crystal  theory  remark  reaction enthalpy at 298 K [eV]
reaction Ru(EtCp)2(g) + Al(CH3)3(g) → RuAl(s) + 2.12 cyclo[C(CHCH3)CHCHCHCH](g) + 7/10 H2(g) + 2.16 CH4(g)  ωB97M-V with measured sublimation enthalpies and rev-vdW-DF2's formation energy of the solid  this method missed its lab check  0.55